Simulation summary

1. chalcopyrite AgAlSe2 (I-42d), on the lattice of AgGaSe2: LDA direction-averaged hole mass m_h (harmonic mean) 0.302 m_0
2. tetragonal Ba2 Ca1 S6 W1 (I4/m), -1% equibiaxial strain in (001): PBEsol (remark: doubtful: the gap is so narrow that the bands may be inverted) direction-averaged hole mass m_h (harmonic mean) 0.325 m_0
3. rhombohedral Li2 Nb1 O6 Ta1 (R3), uniaxial strain ∥ [11̄00]: +4.5%: PBEsol (remark: doubtful) direction-averaged hole mass m_h (harmonic mean) 1.984 m_0
4. cubic Cd3 Na2 S4 (P4̄3m): PBEsol direction-averaged hole mass m_h (harmonic mean) 0.446 m_0, Voigt–Reuss–Hill shear modulus 14.45 GPa, Hill-averaged Young's modulus 38.89 GPa, stiffness matrix element C11 62.12 GPa, stiffness matrix element C12 32.03 GPa
5. TiO2-II (Pbcn), +2% uniaxial strain along [010], other dimensions held: PBEsol direction-averaged hole mass m_h (harmonic mean) 1.144 m_0, E_strain 3.426 meV per atom, stress along the uniaxial loading direction (positive for tension) 5.785 GPa; vs experiment: unstrained TiO2 (anatase, I41/amd): hole mass = 0.8 m_e (298 K)
6. CaFCl (P4/nmm), +1.5% biaxial strain in the (001) plane: r2SCAN+D3(BJ) (remark: doubtful) direction-averaged hole mass m_h (harmonic mean) 1.627 m_0
7. orthorhombic C1 Ge2 O6 (C222): r2SCAN (remark: doubtful) direction-averaged hole mass m_h (harmonic mean) 3.378 m_0
8. orthorhombic Br5 Cl1 Cs2 Pb2 (Fmm2), -2.4% biaxial strain in (010), no Poisson relaxation: LDA direction-averaged hole mass m_h (harmonic mean) 0.206 m_0, E_strain 7.959 meV per atom, mean in-plane normal stress in the tension-positive convention -1.583 GPa
9. tetragonal B2 S2 Te1 (I4₁md), under an applied pressure of 4.5 GPa: WC direction-averaged hole mass m_h (harmonic mean) 0.425 m_0
10. rhombohedral Al2 Ga1 Gd1 O6 (R3), with the lattice vectors of InGaAl₂O₆: PBE (remark: doubtful) direction-averaged hole mass m_h (harmonic mean) 2.027 m_0
11. SiGe3O8 (Immm): MS2 direction-averaged hole mass m_h (harmonic mean) 1.294 m_0
12. NaBaZrBiO6 (F-43m), +1.2% biaxial strain in the (001) plane: PBE (remark: doubtful) direction-averaged hole mass m_h (harmonic mean) 1.507 m_0
13. hexagonal silicon dioxide (P6₂22), -1% equibiaxial strain in (0001): GLLB-SC (remark: doubtful) direction-averaged hole mass m_h (harmonic mean) 3.108 m_0
14. GeSi4C5 (P3m1), -0.5% biaxial strain in the (0001) plane: GFN1-xTB (tight binding) direction-averaged hole mass m_h (harmonic mean) 0.827 m_0, E_strain 0.864 meV per atom, mean in-plane normal stress in the tension-positive convention -2.425 GPa
15. monoclinic zinc metasilicate (Cm), uniaxial strain ∥ [001]: -1%: PBE+D3 (remark: doubtful) direction-averaged hole mass m_h (harmonic mean) 1.426 m_0
16. tetragonal gold monobromide (P4₂/ncm), +1.2% equibiaxial strain in (001): PBE+D3 direction-averaged hole mass m_h (harmonic mean) 0.730 m_0, E_strain 1.103 meV per atom, mean in-plane normal stress in the tension-positive convention 0.451 GPa
17. rhombohedral O12 Pb3 Si3 W1 (R3): PBEsol (remark: doubtful) direction-averaged hole mass m_h (harmonic mean) 3.617 m_0
18. 10H-zinc(II) sulfide, uniaxial strain ∥ [11̄00]: -1%: PBEsol direction-averaged hole mass m_h (harmonic mean) 0.400 m_0, E_strain 0.672 meV per atom, stress along the uniaxial loading direction (positive for tension) -0.932 GPa; vs experiment: unstrained ZnS (phase not stated): hole mass = 0.58 m_e
19. SrAl2TiO6 (P4/mmm), on the lattice of SrAl2ZrO6: TPSS direction-averaged hole mass m_h (harmonic mean) 0.660 m_0
20. rhombohedral Bi1 Cu1 F4 (R3̄m): r2SCAN (remark: doubtful) direction-averaged hole mass m_h (harmonic mean) 6.666 m_0
21. tetragonal Br1 Cl4 Li5 (I4/mmm): PBEsol direction-averaged hole mass m_h (harmonic mean) 0.953 m_0, Voigt–Reuss–Hill shear modulus 22.20 GPa, Hill-averaged Young's modulus 54.45 GPa, stiffness matrix element C11 63.87 GPa, stiffness matrix element C12 15.72 GPa
22. monoclinic Cd1 La2 O6 Sn1 (P2₁/c), [100]–[010] shear strain: +2.4%: PBEsol (remark: doubtful) direction-averaged hole mass m_h (harmonic mean) 1.040 m_0
23. monoclinic magnesium metatitanate (C2/m): LDA direction-averaged hole mass m_h (harmonic mean) 2.439 m_0
24. rhombohedral Al4 As5 Ga1 (R3m): PBEsol direction-averaged hole mass m_h (harmonic mean) 0.195 m_0